Computed values

α-cristobalite SiO2(101) with 4.9 Cl per nm², etch step (*O)3SiCl + HF(g) + NH3(g) → (*O)3SiF + HCl(g) + NH3(g) (HF replacing Cl, with NH3 as the proton's relay), 1.63 nm² cell / r2SCAN+rVV10 / highest occupied level of the slab (before the step, relative to vacuum) -8.57 eV / lowest unoccupied level of the slab (before the step, relative to vacuum) -1.77 eV / highest occupied level of the slab (after the step, with any gaseous product gone, relative to vacuum) -8.61 eV / lowest unoccupied level of the slab (after the step, with any gaseous product gone, relative to vacuum) -1.82 eV
Si(111):H (one H per top-layer Si), reaction Si-H* + Si2Cl6 → Si-Si(SiCl3)Cl2* + HCl (ligand exchange on a hydrogen-ended surface; SiCl3 = trichlorosilyl), periodic cell with a 1.15 nm² cross section / r2SCAN+rVV10 (remark: its k-points omit Γ, so the gap may be too wide) / highest occupied level of the slab (before the step, relative to vacuum) -5.05 eV / lowest unoccupied level of the slab (before the step, relative to vacuum) -3.62 eV / highest occupied level of the slab (after the step, with any gaseous product gone, relative to vacuum) -5.47 eV